{"compound": "EuTcH8", "space_group": "C2/m, no. 12", "system": "species: H2", "method": "r²SCAN", "mean ΔE for complete H2 loss [eV per molecule]": 0.72, "relative mass loss Δm/m_0 on full H2 removal [%]": 3.13}